DFT results

- Ag2Cu2BiSb (space group No. 115): PBEsol+D3(BJ) (remark: doubtful: it includes the strain energy of another functional's geometry) AgCuSb–AgCuBi mixing energy (F-43m endmembers as reference) 0.806 meV atom⁻¹